cubic V3PtN (space group Pm-3m); DFT-PBEsol; Poisson's ratio (Voigt–Reuss–Hill average) 0.282; speed of sound (longitudinal, polycrystalline) 6.696 km/s; transverse wave speed cT in a polycrystalline solid 3.687 km/s; θD from the mean sound velocity 538.1 K
rhombohedral GdCuSTe (space group R-3m), uniaxially strained by +1% along [0001]; DFT (r2SCAN); directionally averaged hole effective mass (harmonic mean) 0.462 m0; maximum local spin moment 6.763 μB
KSnAs (space group P63mc), +1% biaxial strain in the (10-10) plane; DFT (r2SCAN); directionally averaged hole effective mass (harmonic mean) 0.373 m0; elastic strain energy 1.065 meV per atom; mean in-plane stress σ∥ (positive = tensile) 0.560 GPa
RuMn2Al3 (space group P4/mmm); optPBE-vdW; calculated energy gap 0.00 eV
monoclinic ordered CdS0.75Te0.25 (space group C2/m); DFT (r2SCAN); crystal density 6.238 g cm⁻³; mean nearest-neighbour distance 2.709 Å; lattice constant a 13.20 Å; cell parameter along the b axis 3.971 Å; c-axis length 6.952 Å; conventional unit cell angle β 100.2 deg
trigonal Pt2Ni3Si4 (space group P3m1); WC (remark: doubtful: it includes the strain energy of another functional's geometry); enthalpy of formation -0.37 eV per atom
tetragonal Ga3Al2N2Sb3 (space group I-4m2); DFT-PBEsol (remark: without LO-TO splitting); highest Γ-point phonon frequency 513 cm⁻¹
monoclinic Hf2N2O (space group C2/m); HSE06@PBE; calculated minimum direct band gap 3.502 eV
O1-NiO2, uniaxially strained by +1.6% along [1-100], zero transverse strain; optB88-vdW (remark: doubtful: it relaxed to a cell whose proportions differ from the given one's by over 8%); electron effective mass 0.78 m0
tetragonal Ba2CoLiN (space group P4/mmm), with the lattice vectors of Ba2CoAgN; DFT (r2SCAN); electronic density of states near the Fermi level (within about 0.2 eV) 0.514 states/eV per atom; polycrystalline shear modulus in the Voigt-Reuss-Hill approximation 26.94 GPa; polycrystalline Young's modulus (Hill) 68.81 GPa; c11 93.72 GPa; c12 14.21 GPa; c13 16.22 GPa
monoclinic AuCl3 (space group P21/c), +2.25% (001) biaxial strain; rev-vdW-DF2; median optical excitation energy 3.876 eV; elastic strain energy 0.667 meV per atom; mean in-plane stress σ∥ (positive = tensile) 0.285 GPa
trigonal Ba2MnO3 (space group P-3m1), P = 4 GPa; DFT-PBEsol; net magnetization 0.83 μB/atom
orthorhombic MgMn2SSe2 (space group Imm2); DFT (r2SCAN) (remark: not the ground state); polycrystalline shear modulus in the Voigt-Reuss-Hill approximation 16.53 GPa; polycrystalline Young's modulus (Hill) 45.17 GPa; maximum local spin moment 4.519 μB; Poisson's ratio (Voigt–Reuss–Hill average) 0.366; speed of sound (longitudinal, polycrystalline) 4.645 km/s; transverse wave speed cT in a polycrystalline solid 2.134 km/s
tetragonal Y2NiAl4Ge2 (space group I4/mmm); SevenNet-0 (machine-learned potential); K0 80 GPa
orthorhombic Mg3YTe4 (space group Cmmm); DFT (r2SCAN); mean atomic volume 27.6 Å^3/atom
monoclinic CuGeSiP3 (space group Cm), -1.5% (100) biaxial strain; hybrid DFT (HSE06); electronic density of states near the Fermi level (within about 0.4 eV) 0.070 states/eV per atom
orthorhombic Zr3C4 (space group Immm); PET-OMat-S (machine-learned potential); mean atomic volume 12.2 Å^3/atom
AgTlMnTe2 (space group F222), at 2 GPa; MACE-MPA-0 (machine-learned potential); mean atomic volume 27.5 Å^3/atom
monoclinic KS3 (space group C2); DFT-PBEsol; electron effective mass 1.40 m0
La4Ir3Ge (space group Pmm2), at 6 GPa; DFT-PBEsol; mean atomic volume 22.5 Å^3/atom
tetragonal HfRh4In2Si (space group P4/mmm); rMS-RPBEl; electronic density of states near the Fermi level (within about 0.2 eV) 0.457 states/eV per atom
orthorhombic Ta2Se5 (space group Pmmn), -2% (001) biaxial strain; rVV10; electron effective mass 0.35 m0
MnRe2O8 (space group P-3m1); PBEsol+DMFT (remark: not the ground state); largest persistent d-electron local moment in the paramagnet 4.748 μB; max. d-shell μ_inst 4.775 μB
triclinic AsSI (space group P-1); AK13; calculated energy gap 1.75 eV
tetragonal TlHBr2 (space group I4/mcm); hybrid DFT (HSE06); calculated energy gap 3.46 eV
Mo2GaC MAX phase (space group P63/mmc); LDA+SOC; electronic density of states near the Fermi level (within about 0.2 eV) 0.588 states/eV per atom
monoclinic C18H8N4Se2 (space group C2/m); MACE-MPA-0 (machine-learned potential) (remark: doubtful: it includes the strain energy of another functional's geometry); enthalpy of formation 0.07 eV per atom
C26H26Br2N2S3 (space group P-1); HISS+SOC; electron effective mass 1.73 m0
rhombohedral Mg7S5Se2 (space group R-3m), -1.6% (0001) biaxial strain; hybrid DFT (HSE06); calculated energy gap 2.80 eV
Ag2S3 (space group R-3m), at 2.5 GPa; r2SCAN+D3(BJ); mean atomic volume 17.1 Å^3/atom
BaCa2Zn11 (space group Immm), +2.25% shear strain between [001] and [100]; HISS; calculated energy gap 0.00 eV
Al2B4As3PSb2 (space group Cm), +3% uniaxial strain along [010]; DFT-PBEsol; mean atomic volume 18.0 Å^3/atom